crystal  space group  case  theory  remark  density of states within about 0.2 eV of the Fermi level [states/eV per atom]
Mg-Cu compound Mg₃Cu₅  Amm2  (0 1 0) facet, 17.9-Å-thick slab  DFT-LDA  doubtful: the k-mesh, or the interpolation on it, may be too coarse  0.331